Calculated properties

r²SCAN+rVV10 run on orthorhombic LaCoPb₂Si (Fmm2) finished: density of states within about 0.4 eV of the Fermi energy = 0.383 states/eV per atom
vdW-DF-cx run on monoclinic Rh₇In₃ (C2/m) (remark: doubtful: it includes the strain energy of another functional's geometry) finished: ΔEf = -0.13 eV atom⁻¹
optB86b-vdW run on monoclinic Zr₂SSeTe₂ (Pm) finished: density of states within about 0.2 eV of the Fermi energy = 0.203 states/eV per atom
DFT-LDA run on orthorhombic Zn₆SSe₅ (Pmm2), Fe atom occupying a Zn lattice site (site 3 of 4), sublattice concentration 1/24 (remark: doubtful) finished: calculated maximum bandgap in the neighbourhood of the Fermi energy = 0.802 eV
hybrid DFT (HSE06) run on K2ZnF4 (I4/mmm), (100) surface, 10.2 Å film finished: electron affinity χ = 1.10 eV
DFT (r2SCAN) run on Y3AgIn3Ge2 (P31m) finished: density of states within about 0.4 eV of the Fermi energy = 0.424 states/eV per atom
PET-MAD-S 1.6 (machine-learned potential) run on monoclinic Nb₅GaSb₂ (C2/c), neutral Sb vacancy, vs. pure elements, 32 atoms/cell finished: defect formation enthalpy ΔHf = 3.16 eV
hybrid DFT (HSE06) run on tetragonal Cs₂MoF₅ (P4/mmm), neutral F vacancy (5-fold site), 32-atom supercell finished: calculated maximum bandgap in the neighbourhood of the Fermi energy = 2.693 eV, calculated energy gap between occupied and unoccupied states = 2.693 eV, net spin magnetization integrated over the cell = 1 μ_B, largest single-site spin moment (m_max) = 3.050 μ_B
mBEEF run on rhombohedral SrCa₃MgIn₃ (R3m) finished: density of states within about 0.4 eV of the Fermi energy = 0.515 states/eV per atom
rev-vdW-DF2 run on cubic NbV₂ (Fd3̄m), neutral Nb vacancy, 24-atom supercell (remark: doubtful: the average over energy may be far from the value at the Fermi level itself, and can even change the other way) finished: density of states within about 0.4 eV of the Fermi energy = 1.343 states/eV per atom
hybrid DFT (HSE06) run on tetragonal LaAuO(101) surface (P4/nmm), thickness t = 10.6 Å finished: electron affinity χ = 3.23 eV
DFT (r2SCAN) run on tetragonal SrPdSi₃(100) surface (I4mm), thickness t = 6.4 Å (remark: doubtful) finished: density of states within about 0.2 eV of the Fermi energy = 0.397 states/eV per atom